Calculated properties

Compound & Space group & System & Functional & Result \\
\hline
orthorhombic Ga$_{3}$P$_{2}$Sb (010) & Imm2, orthorhombic & 18.2 Å thick film & DFT (PBEsol) & EA 4.13 eV \\
Fe2CoNi & P4/mmm & (110) surface, 8.2 Å film & AM05 & electron work function 4.45 eV \\
monoclinic Al$_{2}$CuRh (010) & C2/m, monoclinic & 7.1 Å thick film & DFT (PBEsol) & DOS near E$_{F}$ (about ±0.2 eV) 0.548 states/eV per atom \\
CsCrS2 & R-3m & - & DFT (PBEsol) & highest spin magnetic moment among all atomic sites 2.731 Bohr magnetons \\